- Al(CH$_{3}$)Cl$_{2}$_ad → Al(CH$_{3}$)Cl_ad + Cl_ad on Al-terminated γ-TiAl (110): optB88-vdW//rev-vdW-DF2 (remark: the same calculation in rev-vdW-DF2 missed its lab check) activation energy (E$_{a}$) relative to the adsorbed reactant state 0.23 eV, transition-state energy referenced to the vapor-phase reactant -1.50 eV
- the reaction Rh(acac)* → Rh* + acac* on Si-terminated MnP-type RhSi(011) (axes b < a < c), acac: acetylacetonate: RPBE//rev-vdW-DF2 (remark: the saddle is mainly another motion than the bond's breaking; the top lies below the separated reactants or products) activation energy (E$_{a}$) relative to the adsorbed reactant state 0.97 eV
- reaction CCCC* → 2 C2* on Al-terminated θ-CuAl2(001): optB88-vdW//rev-vdW-DF2 (remark: the same calculation in rev-vdW-DF2 missed its lab check; the surface itself rearranges) activation energy (E$_{a}$) relative to the adsorbed reactant state 1.06 eV
- Mo(CH$_{3}$NCH$_{2}$)* → Mo* + CH$_{3}$NCH$_{2}$* on the Mo(111) surface: r2SCAN+rVV10//rev-vdW-DF2 (remark: the same calculation in rev-vdW-DF2 missed its lab check) activation energy (E$_{a}$) relative to the adsorbed reactant state 0.71 eV
- the reaction Al(CH3CH(CH2)CH3)2F* → Al(CH3CH(CH2)CH3)F* + CH3CH(CH2)CH3* on Al/Ni-terminated NiAl(110): r2SCAN+rVV10//rev-vdW-DF2 (remark: the same calculation in rev-vdW-DF2 missed its lab check) activation energy (E$_{a}$) relative to the adsorbed reactant state 0.30 eV, transition-state energy referenced to the vapor-phase reactant -1.62 eV
- reaction Al(CH3CH(CH2)CH3)2(CH2CHCH2)* → Al(CH3CH(CH2)CH3)(CH2CHCH2)* + CH3CH(CH2)CH3* on Al/Co-terminated CoAl(110): rev-vdW-DF2 (remark: this method missed its lab check; a bond is so stretched that an adsorbate may be little more than its pieces; the program warned about an electronic state) activation energy (E$_{a}$) relative to the adsorbed reactant state 0.36 eV
- reaction Co(acac)* → Co(CH3C(O)CHC(CH2)O)* + H* on Si-terminated CoSi2(111), acac: acetylacetonate: optB88-vdW//rev-vdW-DF2 (remark: the same calculation in rev-vdW-DF2 missed its lab check) activation energy (E$_{a}$) relative to the adsorbed reactant state 1.09 eV
- the reaction CH2C(C)CC(CH)CH* → CH2C(C)CCCH* + CH* on Ru(10-15): RPBE//rev-vdW-DF2 activation energy (E$_{a}$) relative to the adsorbed reactant state 0.61 eV
- H$_{2}$O* → OH* + H* on Al/Ir-terminated IrAl(110): RPBE//rev-vdW-DF2 activation energy (E$_{a}$) relative to the adsorbed reactant state 0.56 eV, transition-state energy referenced to the vapor-phase reactant 0.32 eV
- CHCC* → CCC* + H* on Ni/Si-terminated NiSi(111): r2SCAN+rVV10//rev-vdW-DF2 (remark: the same calculation in rev-vdW-DF2 missed its lab check) activation energy (E$_{a}$) relative to the adsorbed reactant state 1.81 eV
- splitting of chemisorbed SiBrCl$_{3}$ into adsorbed SiCl$_{3}$ and a bromine adatom on Si-terminated NbSi$_{2}$(10$\bar{1}$2): RPBE//rev-vdW-DF2 (remark: the reactant is unbound in this method, so this means little) activation energy (E$_{a}$) relative to the adsorbed reactant state 0.63 eV
- dissociation of adsorbed CH$_{2}$ into adsorbed CH and adsorbed H on the Si-terminated (021) surface of C49-TiSi$_{2}$ (indexed with a < c < b): optB88-vdW//rev-vdW-DF2 (remark: the same calculation in rev-vdW-DF2 missed its lab check) activation energy (E$_{a}$) relative to the adsorbed reactant state 0.82 eV
- the reaction SiC* → C* + Si* on Co/Si-terminated CoSi(100): rev-vdW-DF2 (remark: this method missed its lab check) activation energy (E$_{a}$) relative to the adsorbed reactant state 0.95 eV
- the reaction MoCp2* → Mo(Cp)* + (Cp)* on Mo/N-terminated β-Mo2N(001): RPBE//rev-vdW-DF2 activation energy (E$_{a}$) relative to the adsorbed reactant state 0.58 eV
- elementary step cyclo[C(CHCH$_{3}$)CHCHCHCH]* → cyclo[C(CHCH$_{2}$)CHCHCHCH]* + H* on the Rh(211) surface: rev-vdW-DF2 (remark: this method missed its lab check) activation energy (E$_{a}$) relative to the adsorbed reactant state 0.35 eV, transition-state energy referenced to the vapor-phase reactant -3.32 eV
- ZnCl* dissociation to Zn* and Cl* on the W(110) surface: r2SCAN+rVV10//rev-vdW-DF2 (remark: the same calculation in rev-vdW-DF2 missed its lab check; the saddle is mainly another motion than the bond's breaking) activation energy (E$_{a}$) relative to the adsorbed reactant state 0.02 eV
- decomposition of CH$_{2}$CH* to C$_{2}$H$_{2}$* and H* on the Sc/Si-terminated (010) surface of ScSi indexed with c < a < b: r2SCAN+rVV10//rev-vdW-DF2 (remark: the same calculation in rev-vdW-DF2 missed its lab check) activation energy (E$_{a}$) relative to the adsorbed reactant state 1.19 eV
- CF$_{3}$C(O)O* dissociation into CF$_{3}$* and CO$_{2}$* on Ir(211): r2SCAN+rVV10//rev-vdW-DF2 (remark: the same calculation in rev-vdW-DF2 missed its lab check) activation energy (E$_{a}$) relative to the adsorbed reactant state 2.19 eV
- the reaction SiCl3* → SiCl2* + Cl* on Si-terminated PtSi(011) (axes b < a < c): r2SCAN+rVV10//rev-vdW-DF2 (remark: the same calculation in rev-vdW-DF2 missed its lab check) activation energy (E$_{a}$) relative to the adsorbed reactant state 0.48 eV
- reaction Ta((CH3)3CN)(N(CH3)2)3* → Ta((CH3)3CN)(N(CH3)2)2* + N(CH3)2* on Al-terminated Al3Ta(110): optB88-vdW//rev-vdW-DF2 (remark: the same calculation in rev-vdW-DF2 missed its lab check) activation energy (E$_{a}$) relative to the adsorbed reactant state 0.63 eV, transition-state energy referenced to the vapor-phase reactant -2.07 eV
- the reaction CHCHCHCHC* → CHCHCHC* + CH* on Al/Rh-terminated RhAl(110): RPBE//rev-vdW-DF2 activation energy (E$_{a}$) relative to the adsorbed reactant state 1.72 eV
- surface decomposition of CH$_{2}$NH* to CH$_{2}$N* + H* on the Si termination of tetragonal-phase MoSi$_{2}$(112): r2SCAN+rVV10//rev-vdW-DF2 (remark: the same calculation in rev-vdW-DF2 missed its lab check) activation energy (E$_{a}$) relative to the adsorbed reactant state 1.35 eV, transition-state energy referenced to the vapor-phase reactant -0.62 eV
- the reaction CH* → C* + H* on Si-terminated HfSi(210) (axes b < c < a): RPBE//rev-vdW-DF2 activation energy (E$_{a}$) relative to the adsorbed reactant state 1.78 eV
- the reaction CH3C(N)NH2* → CH3C(N)NH* + H* on Co(0001): rev-vdW-DF2 (remark: this method missed its lab check) activation energy (E$_{a}$) relative to the adsorbed reactant state 1.01 eV
- splitting of chemisorbed HCHO into adsorbed HCO and a hydrogen adatom on Si-terminated NiSi$_{2}$(111): optB88-vdW//rev-vdW-DF2 (remark: the same calculation in rev-vdW-DF2 missed its lab check) activation energy (E$_{a}$) relative to the adsorbed reactant state 1.46 eV, transition-state energy referenced to the vapor-phase reactant -0.07 eV
- bond scission of adsorbed CH$_{3}$C(CH$_{3}$)(O)N that gives CH$_{3}$C(CH$_{3}$)N* and O* on copper (111): RPBE//rev-vdW-DF2 activation energy (E$_{a}$) relative to the adsorbed reactant state 0.22 eV
- bond scission of adsorbed CH$_{2}$OH that gives CHOH* and H* on nickel (111): rev-vdW-DF2 (remark: this method missed its lab check) activation energy (E$_{a}$) relative to the adsorbed reactant state 0.43 eV